Simulation summary

Pt1 S6 Sn2 (C2/m), -1.5% equibiaxial strain in (001)
functional: HSE06+D3
maximum first-shell Sn–neighbour separation r_max: 2.552 Å
relative change in the (001) interplanar spacing: 1.242 %

Ag3 Sn1 Sr4 (Pmm2), +2% equibiaxial strain in (001)
functional: r²SCAN
maximum first-shell Sn–neighbour separation r_max: 2.956 Å
relative change in the (001) interplanar spacing: -1.761 %